Calculated properties

| crystal | space group | case | theory | remark | migration barrier (in all three dimensions) [eV] | top of the highest hop in which the guest moves (above the lowest guest-vacancy pair) [eV] | solute-vacancy binding energy (positive if they attract) [eV] |
|---|---|---|---|---|---|---|---|
| Nb | Im-3m | vacancy-mediated migration of bismuth, substituting for Nb, as a complex with a vacant Nb site | RPBE on r²SCAN geometries | not checked against measurements | 0.86 | 0.43 | 0.51 |